Calculated properties

InSc2Y2N5 (No. 160), +1% biaxial strain parallel to (0001) by GGA-PBEsol → unit-cell edge length a 3.348 Å, c-axis lattice parameter 39.81 Å, density ρ 5.836 g/cm³, mean nearest-neighbour (NN) spacing 2.325 Å, shortest N nearest-neighbour distance 2.264 Å, first-shell N bond distance (max.) 2.411 Å
ordered YTa0.5Nb0.5O4 (No. 5) by GGA-PBE → unit-cell edge length a 7.069 Å, lattice constant b 11.08 Å, c-axis lattice parameter 5.106 Å, density ρ 6.391 g/cm³, mean nearest-neighbour (NN) spacing 1.968 Å, β (conventional cell) 131.1 °
TlInSSe (P4/mmm) by GGA-PBE → unit-cell edge length a 4.180 Å, c-axis lattice parameter 5.849 Å, density ρ 6.990 g/cm³, mean nearest-neighbour (NN) spacing 2.924 Å
NiPtFeMn (No. 47), +0.8% uniaxial deformation along [100] by GGA-PBE → unit-cell edge length a 3.688 Å, lattice constant b 3.760 Å, c-axis lattice parameter 3.782 Å, density ρ 11.54 g/cm³, mean nearest-neighbour (NN) spacing 2.633 Å, shortest Mn nearest-neighbour distance 2.633 Å
SrEu2C18 (P4/mmm) by PBE+U → unit-cell edge length a 4.520 Å, c-axis lattice parameter 13.24 Å
Ge2STe (P4/nmm), at 3 GPa by r²SCAN → unit-cell edge length a 3.993 Å, c-axis lattice parameter 11.29 Å, density ρ 5.623 g/cm³, mean nearest-neighbour (NN) spacing 2.623 Å, average distance from the Ge site to its 6 nearest neighbors 2.830 Å
NiFeMn2 (No. 10), -0.8% biaxial strain parallel to (001) by GGA-PBE (remark: doubtful) → unit-cell edge length a 4.333 Å, lattice constant b 2.505 Å, c-axis lattice parameter 4.383 Å, density ρ 8.330 g/cm³, mean nearest-neighbour (NN) spacing 2.502 Å, shortest Ni nearest-neighbour distance 2.502 Å
ordered SnS0.4Se0.6 (No. 166), -2% uniaxial deformation along [100] by GGA-PBE → unit-cell edge length a 4.169 Å, c-axis lattice parameter 52.05 Å, density ρ 5.619 g/cm³, mean nearest-neighbour (NN) spacing 2.951 Å, shortest Se nearest-neighbour distance 3.005 Å, first-shell Se bond distance (max.) 3.017 Å